First-principles data

Formula & Space group & Case & Theory & Result \\
\hline
Ge$_2$SbS$_3$ & P2$_1$/m & - & rVV10 & formation energy -0.27 eV per atom \\
LaCoBC & P4/nmm & - & PBEsol+DMFT & maximum PM-phase persistent d-shell moment 0.670 μB; max. instantaneous d moment 1.529 μB \\
RbMgMnCl$_6$(100) surface & C2 & 6.5 Å slab & r2SCAN meta-GGA & magnetic moment per atom 0.44 μ_B/atom \\
CaSn$_2$S$_5$(010) surface & P$\bar{1}$ & 12.8 Å slab & DFT (PBEsol) & E$_{vac}$ − E$_{VBM}$ 5.97 eV \\